Simulation summary

pristine rhodium (111) substrate, surface Rh atom (bonded to 9 Rh, and to O of the adsorbate; 0.1 Å above the adsorbate-free surface's top heavy atom) beside intact adsorbed H2O2, θ = 1.01 nm⁻² by PBEsol ΔSCF on r2SCAN+rVV10 geometries (remark: at best metastable, as a reacted form is lower) -> Fermi-referenced Rh 3d5/2 XPS binding energy calibrated to a single measured peak 307.05 eV, E_B(Rh 3d5/2) − E_B(substrate Rh 3d5/2) -0.17 eV